First-principles data

Q: What does HSE06 (partly with r²SCAN force constants) + T-matrix and Boltzmann transport give for C on Ga's site in zinc-blende GaP (F-43m) (charge -1, C relaxed off the site, no free-carrier scattering) (remark: the same calculation in r2SCAN missed its lab check on dopants that give free carriers; the defect's scattering is probably a little low; from a small supercell, whose images affect the defect strongly)?
A: The phonon thermal conductivity at 300 K and a defect density of 1 × 10¹⁷ cm⁻³ is 114 W/mK, the 300 K lattice thermal conductivity at a defect density of 1E18 cm-3 is 110 W/mK, the lattice thermal conductivity at 300 K for a defect concentration of 1 × 10¹⁹ cm⁻³ is 88.0 W/mK, the lattice heat conductivity for 1 × 10²⁰ defects per cubic centimetre at 300 K is 42.5 W/mK and the κph (T = 300 K, n_def = 1 × 10²¹ cm⁻³) is 16.6 W/mK.

Q: What does LAK on r²SCAN geometries give for an O atom (bonded to 3 Ga; 3.45 Å from the defect) (the higher in coupling of 2 such) at an O vacancy holding one H (charge -1; as H on metal; the missing O was bonded to 4 Ga; nearest metals Ga at 1.2 Å, Ga at 1.5 Å, Ga at 3.2 Å, Ga at 3.4 Å and Ga at 3.4 Å) in amorphous Ga2O3 (remark: such values missed their lab check; a learned potential made the glass; metals trap two of the electrons, and in HSE06 such forms are almost never as stable as charge +1)?
A: The oxygen-17 quadrupolar coupling C_Q is 4.54 MHz.

Task: estimate the HSE result for Be on Si's site in diamond cubic Si (Fd-3m) (with the pure elements as reservoirs) (remark: not checked against measurements).
Answer: formation energy with the Fermi level at midgap 2.00 eV, stable charge state q at midgap EF -2 e, defect formation energy ΔHD,q (q = 0, EF = EV) 2.35 eV, defect formation energy ΔHD,q (q = -1, EF = EV) 2.60 eV and defect formation energy ΔHD,q (q = -2, EF = EV) 3.14 eV

Task: estimate the PBE0-D3(BJ)//ωB97X-D3(BJ) result for gaseous NiF(dmap) (name: (1-dimethylamino-2-propoxo)fluoronickel) (remark: not checked against measurements).
Answer: VIE 8.67 eV, adiabatic ionisation potential (AIP) 8.25 eV, adiabatic electron affinity 0.68 eV and vertical photodetachment energy of the anion 1.01 eV

Q: What does B2GP-PLYP-D3(BJ)//ωB97X-D3(BJ) give for the gas-phase dissociation CuCl(py) → Cu(py) + Cl (py: pyridine) (remark: not checked against measurements)?
A: The bond dissociation energy (BDE) at 0 K is 5.06 eV.

Task: estimate the r²SCAN-D4//PBE0-D3(BJ) result for the gas-phase reaction Al(CH3)2Cp → Al(CH3) + cyclo[CH(CH3)CHCHCHCH] (remark: not checked against measurements).
Answer: reaction enthalpy at 298 K 256.9 kJ/mol

Q: What does ωB97M-V//r²SCAN+rVV10 give for Hf(NEt2)4 adsorbed on dried amorphous SiO2, with strained, exposed Si and 1.4 free OH per nm² (coverage 0.34 per nm², intact) (remark: the same calculation in r2SCAN+rVV10 missed its lab check; one small patch, and a learned potential made the glass; the surface is metastable, as it has a lower form; at best metastable, as a reacted form is lower in r2SCAN+rVV10)?
A: The energy of adsorption, negative when adsorption is favorable is -1.70 eV.

Task: estimate the DD-r²SCAN result for Sb on Ga's site in InGaZnO4 (P2/m) (with its cations ordered, net spin 0 μB at charge +2 and 1 μB at charge +1) (remark: one charge is never the lowest (negative U); from an extrapolated curve; such values missed their lab check).
Answer: ΔE_rel at q = +1, initial geometry q = +2 1.15 eV and dimensionless Huang–Rhys coupling constant S for the defect relaxing in charge state +1 from its charge +2 geometry 38

Task: estimate the ωB97M-V/SMD//B3LYP-D4 result for Ge–Cl bond cleavage in Ge(OH)3-Cl via acid hydrolysis with H3O⁺ in water (3 further explicit waters, etchant at 1 mol/L, associative path) (remark: this method missed its lab check; probably too high, as the hydronium must stay beside the bond).
Answer: Eel(reactant complex) − Eel(separated reactants) -39.7 kJ/mol, electronic energy of TS1 (Ge–O bond formation) relative to the isolated reactants -25.6 kJ/mol, electronic energy ΔE of the first intermediate (an adduct) with the separated reactants as zero -39.2 kJ/mol, electronic energy of the second saddle point (2 H transferred) relative to the separated-reactant asymptote -0.5 kJ/mol, INT2 (adduct) electronic energy relative to infinitely separated reactants -8.2 kJ/mol and electronic energy change from the separated reactants to transition state 3 (Ge-Cl bond dissociation) 1.4 kJ/mol

Task: estimate the PBEsol (partly with r²SCAN force constants) + T-matrix and Boltzmann transport result for Co on Al's site in α-Al2O3 (R-3c) (charge -1, 3 unpaired electrons, no free-carrier scattering, 1e20 defects/cm³) (remark: the same calculation in r2SCAN missed its lab check on dopants that give free carriers; leaves out scattering by the defect's spin or reorientation).
Answer: mean rate of pure mass-difference scattering of phonons by defects at 2 THz 0.13 ns⁻¹, mean rate of pure mass-difference scattering of phonons by defects at 3 THz 0.81 ns⁻¹, mean rate of pure mass-difference scattering of phonons by defects at 4 THz 3.7 ns⁻¹, mean rate of pure mass-difference scattering of phonons by defects at 6 THz 65 ns⁻¹, mean rate of pure mass-difference scattering of phonons by defects at 8 THz 71 ns⁻¹ and mean rate of pure mass-difference scattering of phonons by defects at 12 THz 32 ns⁻¹

Task: estimate the HSE06 on r²SCAN geometries result for an O atom (bonded to 3 In and 1 Ga; 3.76 Å from the defect) at interstitial H (charge -1; as a hydroxyl; nearest metals Ga at 2.5 Å, In at 2.6 Å, In at 2.8 Å, In at 2.9 Å and In at 3.0 Å) in amorphous In-Ga-O with In:Ga = 1:1 (remark: such values missed their lab check; a learned potential made the glass; metals trap two of the electrons, and in HSE06 such forms are almost never as stable as charge +1; includes a lasting rearrangement of the glass).
Answer: oxygen-17 quadrupolar coupling C_Q -2.07 MHz

Task: estimate the LAK + Boltzmann transport result for Al-terminated CsCl-type NiAl(100) with an ordered adlayer of one H atom per primitive surface cell (primitive surface cell) (remark: the same calculation in r2SCAN missed its lab check on pure metals; the layer's order was imposed; the layer has no moiré or disorder to scatter from).
Answer: degree of diffuse electron scattering, 1 - p (0 when purely specular) 0.010 and surface-scattering contribution to the resistivity–thickness product per surface, thick-film limit 0.11 μΩ cm nm